2H-NbSe2 in P63/mmc by r2SCAN => mean density of states in a window of roughly ±0.4 eV centred on EF 0.709 states/eV per atom
Ga4N3P in Pmn21, neutral N vacancy (site 2 of 2), 32-atom cell by PBEsol (remark: doubtful) => theoretical widest gap in the density of states around EF 0.968 eV
ordered ZnS₀.₂₅Se₀.₇₅ in Cm, monoclinic, (0 1 0) face, 7.9 Å thick by HSE06 => electron affinity (EA) 3.39 eV
Rb₂OsF₂Br₄ in C2/m, monoclinic, S_F center, 1/8 substitution by HSE06 => theoretical widest gap in the density of states around EF 1.339 eV, theoretical HOMO-LUMO gap 1.339 eV, net spin magnetic moment per cell 7 Bohr magnetons, largest local magnetic moment (spin contribution) 1.179 Bohr magnetons
α-SrSiO3 in C2/c, Ga substituting for Si (site 2 of 2), 1 in 6 by LDA => net spin magnetic moment per cell 0.999 Bohr magnetons, largest local magnetic moment (spin contribution) 0.214 Bohr magnetons
Hf₆GaP₂ in P6̄2m, hexagonal, (101̄0) face, 18.5 Å thick by optB88-vdW => mean density of states in a window of roughly ±0.2 eV centred on EF 0.649 states/eV per atom
Mg₂Y₃Ag in P4/mmm, tetragonal, (1 1 0) face, 10.4 Å thick by r2SCAN => mean density of states in a window of roughly ±0.2 eV centred on EF 1.049 states/eV per atom
In₃Ga₂AlSb₆ in P2, monoclinic, Ge_Ga center, 1/4 substitution by r2SCAN => theoretical HOMO-LUMO gap 0.000 eV
Y₂Ir₆AlB₃ in P6̄m2, hexagonal by r2SCAN => mean density of states in a window of roughly ±0.4 eV centred on EF 0.365 states/eV per atom, GH 44.90 GPa, E_Hill 126.6 GPa, enthalpy of mixing ΔH_mix from the P6/mmm end members YIr₃B₂ and YIr₃Al₂ 53.86 meV/atom, polycrystalline Poisson's ratio ν (Hill average) 0.410
Sn₃Ge₄S₃Te₄ in Cm, monoclinic, As_Te center (site 1 of 4), 8.33% As substitution by HSE06 => theoretical widest gap in the density of states around EF 0.489 eV, theoretical HOMO-LUMO gap 0.000 eV
Y₃Cu₇Zn₂ in C2/m, monoclinic, Sc_Y center (16-fold site), 1/9 substitution by PBEsol => mean density of states in a window of roughly ±0.4 eV centred on EF 0.578 states/eV per atom
Ta4Nb3V in P4/mmm by r²SCAN+D3(BJ) => mean density of states in a window of roughly ±0.4 eV centred on EF 1.354 states/eV per atom
MnOF₂ in P2₁/c, monoclinic, (0 1 0) face, 9.8 Å thick by HSE06 => largest local magnetic moment (spin contribution) 4.113 Bohr magnetons
AuAgIn in I4mm, tetragonal by r2SCAN => atomic volume 19.2 Å3/atom
ordered Cd₀.₂₅Hg₀.₇₅Se in I4̄2m, tetragonal, Zn_Cd center, 1/4 substitution by HISS => theoretical widest gap in the density of states around EF 0.504 eV, theoretical HOMO-LUMO gap 0.504 eV
WCo₃Al₂ in P4/mmm, tetragonal by r2SCAN => atomic volume 11.7 Å3/atom
Tl₅BiSe₄ in C2/m, monoclinic by HSE06 => theoretical energy band gap 0.56 eV
La3Pt4Ge4 in Immm, neutral Ge vacancy (5-fold site), 33-atom cell by r2SCAN => mean density of states in a window of roughly ±0.4 eV centred on EF 0.589 states/eV per atom
Pd₂Cu in I4/mmm, tetragonal by LDA => mean density of states in a window of roughly ±0.4 eV centred on EF 1.183 states/eV per atom
Ba₂PdAu₆Si in R3̄m, rhombohedral by SevenNet-l3i5 (machine-learned potential) (remark: without LO-TO splitting) => ω_max(Γ) 322 cm-1
WN₂ in Fd3̄m, cubic, Nb_W center, 1/8 substitution by r²SCAN+D3(BJ)-ATM (remark: doubtful) => net spin magnetic moment per cell 0.000 Bohr magnetons, largest local magnetic moment (spin contribution) 0.000 Bohr magnetons
Sb₂Si₂O₇ in C2/m, monoclinic by PBEsol (remark: doubtful: it relaxed to a cell whose proportions differ from the given one's by over 8%) => electron effective mass m* 0.67 m0
Zr₂AgAl₂ in P4/mbm, tetragonal, (1 0 0) face, 13.2 Å thick by r2SCAN => mean nearest-neighbour distance 2.689 Å, distance between the top and bottom atomic planes of the slab 12.20 Å, minimum interatomic distance 2.559 Å
ScRh₄Ga₃ in Pmmm, orthorhombic, Cᵢ⁰ center, 32 atoms per supercell, pure elements as reference by HSE06 (remark: doubtful: it includes the strain energy of another functional's geometry) => formation energy E_f 3.80 eV
Mg₂PtPd₃ in Cmmm, orthorhombic by PBEsol => mean density of states in a window of roughly ±0.2 eV centred on EF 0.473 states/eV per atom
TiRuO₃ in P2₁/m, monoclinic, Cd_Ti center, 1/8 substitution by r²SCAN+D3(BJ) (remark: doubtful) => theoretical widest gap in the density of states around EF 0.496 eV
Pd6SnBi2 in Cm by PBEsol => mean density of states in a window of roughly ±0.4 eV centred on EF 0.394 states/eV per atom
Co3NiCu3 in I4mm, (100) surface, 3.7 Å film by PBEsol => mean density of states in a window of roughly ±0.2 eV centred on EF 1.140 states/eV per atom, spin polarization near the Fermi level -71.29 %, largest local magnetic moment (spin contribution) 1.906 Bohr magnetons
Pt₃Se₄Te₂ in R3, rhombohedral, S_Te center (site 2 of 2), 1/8 substitution by r²SCAN+D3(BJ) => ΔE_sub -0.02 eV
rocksalt TiN in Fm3̄m, cubic, Li_Ti center, 1/16 substitution by HSE06 => mean density of states in a window of roughly ±0.4 eV centred on EF 0.315 states/eV per atom
CuCo₂Sn₂ in Pmma, orthorhombic, Al_Sn center (6-fold site), 25% Al substitution by PBEsol => mean density of states in a window of roughly ±0.4 eV centred on EF 0.752 states/eV per atom, spin polarization near the Fermi level -11.60 %, net spin magnetic moment per cell 1.208 Bohr magnetons, largest local magnetic moment (spin contribution) 0.398 Bohr magnetons
SrIr2O6 in P-31m, Pt substituting for Ir, 1 in 6 by LDA => mean density of states in a window of roughly ±0.4 eV centred on EF 0.718 states/eV per atom, spin polarization near the Fermi level -0.86 %, net spin magnetic moment per cell 3.43 Bohr magnetons, largest local magnetic moment (spin contribution) 0.457 Bohr magnetons